Computed values

r²SCAN gives orthorhombic Sc2Ga2InN5 (Immm, #71) (remark: doubtful: the cell and its end members may not have kept one structure) a ΔE_mix vs. Immm Sc4InN5 and Immm Ga4InN5 of 38.78 meV/atom.